Simulation summary

| formula | space group | system | method | remark | ⁶⁹Ga principal hyperfine coupling constant (smallest in magnitude) [MHz] | intermediate-magnitude principal value of the ⁶⁹Ga hyperfine tensor [MHz] | ⁶⁹Ga A-tensor eigenvalue of largest magnitude [MHz] |
|---|---|---|---|---|---|---|---|
| wurtzite gallium nitride | P6$_3$mc | defect pair of Mg on the Ga site and Fe on the Ga site, charge -1, spin 5/2, about Cs symmetry, nucleus: Ga with 4 N at 1.94 to 1.95 Å, 3.19 Å from the atom with the most spin, mean of 2 alike | HSE06 | the isotropic part lacks core polarization | 5.16 | 5.94 | 8.25 |